DFT results

Sc on Si's site in α-quartz SiO2 [P3221] (charge +1, spin 1, about C1 symmetry, nucleus: Si with 4 O at 1.61 to 1.66 Å, 1.66 Å from the atom with the most spin) was studied in PBEsol on HSE06 geometries (remark: a lower, rearranged state exists; the isotropic part lacks core polarization), where its ²⁹Si Fermi contact term equals 21.7 MHz and its anisotropic HF interaction constant b for ²⁹Si (defined by A∥ = a + 2b) equals 0.59 MHz.

Within r2SCAN on HSE06 geometries, interstitial Fe next to interstitial H in diamond cubic Si [Fd-3m] (charge 0, spin 3/2, about Cs symmetry, nucleus: Si with 4 Si at 2.36 to 2.39 Å and 1 Fe at 2.88 Å, 2.88 Å from the atom with the most spin, mean of 2 alike) (remark: the isotropic part lacks core polarization) is found to have a ²⁹Si Fermi contact term of -9.22 MHz and an anisotropic HF interaction constant b for ²⁹Si (defined by A∥ = a + 2b) of -0.52 MHz.

A vacancy of Ge next to interstitial F in zinc-blende SiGe [F-43m] (an ordered alloy, charge -2, spin 1/2, about Cs symmetry, nucleus: Si with 4 Ge at 2.40 to 2.42 Å, 6.27 Å from the atom with the most spin, mean of 2 alike) was studied in PBEsol on HSE06 geometries (remark: the isotropic part lacks core polarization), where its ²⁹Si Fermi contact term equals -12.1 MHz and its anisotropic HF interaction constant b for ²⁹Si (defined by A∥ = a + 2b) equals -1.75 MHz.

Within hybrid DFT (HSE06), B on Si's site next to interstitial H in beta-Si3N4 [P63/m] (charge -1, spin 1/2, about C1 symmetry, nucleus: Si with 4 N at 1.73 to 1.74 Å, 2.79 Å from the atom with the most spin) (remark: this charge is never the stable one; the isotropic part lacks core polarization) is found to have a ²⁹Si Fermi contact term of -2.01 MHz and an anisotropic HF interaction constant b for ²⁹Si (defined by A∥ = a + 2b) of -0.49 MHz.

A missing carbon atom paired with titanium on the silicon site (VC–TiSi) in 4H-SiC (4H polytype, charge +1, spin 1/2, on the hexagonal site of C and the quasi-cubic site of Si, about Cs symmetry, nucleus: Si with 4 C at 1.88 to 1.93 Å, 4.79 Å from the atom with the most spin) was studied in r2SCAN on HSE06 geometries (remark: the isotropic part lacks core polarization), where its ²⁹Si Fermi contact term equals -24.3 MHz and its anisotropic HF interaction constant b for ²⁹Si (defined by A∥ = a + 2b) equals -3.29 MHz.